First-principles data

Compound	Symmetry	Case	Functional	Remark	Result
Ra2FeTaO6	Fm-3m	V_O[0], 40 atoms per supercell	MS1	not the ground state	net spin moment of the cell 18 μB; largest spin moment on one atom 4.075 μB
YF3	P-3c1	Ca substituting for Y, 1 in 6	MGGAC	-	net spin moment of the cell 1 μB; largest spin moment on one atom 0.094 μB
LaVO4	P21/c	Gd substituting for V, 1 in 4	GGA-PBEsol	-	net spin moment of the cell 5 μB; largest spin moment on one atom 6.433 μB
Ba2WO5	Pnma	Sb substituting for W, 1 in 4	r²SCAN	-	net spin moment of the cell 1 μB; largest spin moment on one atom 0.243 μB
WMo2S5Te	P3m1	W_Te[0], 36 atoms per supercell	LDA	doubtful: the moment doesn't fit the electron count, so bands are partly filled on this k-mesh	net spin moment of the cell 0.778 μB; largest spin moment on one atom 0.272 μB
thortveitite-type lutetium disilicate	-	Ba_Lu, 1/6 substitution	GGA-PBEsol	doubtful: the moment doesn't fit the electron count, so bands are partly filled on this k-mesh	net spin moment of the cell 0.855 μB; largest spin moment on one atom 0.110 μB
stannite Cu2HgSnTe4	-	Fe_Cu, 1/8 substitution	r²SCAN	doubtful: the moment doesn't fit the electron count, so bands are partly filled on this k-mesh	net spin moment of the cell 3.37 μB; largest spin moment on one atom 3.150 μB
SnZnSSe	-	Br_Se in a sheet, doped with 11.1% bromine	GGA-PBEsol	doubtful	net spin moment of the cell 0.500 μB; largest spin moment on one atom 0.026 μB
Na3LuCl6	R3	V_Cl[0] (site 1 of 2), 30 atoms per supercell	r2SCAN+D4	-	net spin moment of the cell 1 μB; largest spin moment on one atom 0.121 μB
GeBrAt	P3m1	V_At[0], 27 atoms per supercell	HLE17	doubtful	net spin moment of the cell 1 μB
InGaAl2N4	I-42m	Mg_Al, 1/8 substitution	GGA-PBEsol	doubtful	net spin moment of the cell 0.261 μB; largest spin moment on one atom 0.036 μB
Zn2PBr	P-4m2	V_Br[0], 32 atoms per supercell	vdW-DF2	doubtful: a missing or small moment may come from starting with too little spin, or none	net spin moment of the cell 0.000 μB; largest spin moment on one atom 0.000 μB
RhBr3	-	S substituting for Br in a sheet, 1 in 24	r²SCAN	-	net spin moment of the cell 1 μB; largest spin moment on one atom 0.435 μB
MgCd2Zn3Te6	Pmm2	V_Zn[0] (site 2 of 3), 24 atoms per supercell	GGA-PBEsol	doubtful	net spin moment of the cell 0.150 μB; largest spin moment on one atom 0.033 μB
Fr2CuF5	P4/mmm	O_F (5-fold site), doped with 5% oxygen	HSE	doubtful: the cells may differ in a second way, such as a distortion that only some of them made, so their differences needn't come from the stated change	net spin moment of the cell 5 μB; largest spin moment on one atom 1.195 μB
Sr3V2O8	R-3m	Na substituting for Sr (10-fold site), 1 in 6	r2SCAN+D3(BJ)-ATM	-	net spin moment of the cell 1 μB; largest spin moment on one atom 0.164 μB